Calculated properties

4H-SiC (P63mc), F on C's site next to vanadium (V, which isn't a vacancy) on Si's site, 4H polytype, charge +1, spin 3/2, on the hexagonal site of C and the quasi-cubic site of Si, about C1 symmetry, nucleus: Si with 4 C at 1.85 to 1.89 Å, 3.16 Å from the atom with the most spin by r²SCAN on HSE06 geometries (remark: this charge is never the stable one; a state with opposed spins is lower; the ground state is unsure; the isotropic part lacks core polarization) -> isotropic HFCC of ²⁹Si -12.2 MHz, axial component b of the ²⁹Si hyperfine tensor (A∥ = a + 2b) -0.74 MHz
diamond cubic Si, Ag–H defect pair (Ag(Si)–H(i)), charge 0, spin 1, about C3v symmetry, nucleus: Si with 1 H at 1.49 Å and 3 Si at 2.33 Å, 4.29 Å from the atom with the most spin by r²SCAN on HSE06 geometries (remark: not fully relaxed; the isotropic part lacks core polarization) -> isotropic HFCC of ²⁹Si 2.59 MHz, axial component b of the ²⁹Si hyperfine tensor (A∥ = a + 2b) 0.27 MHz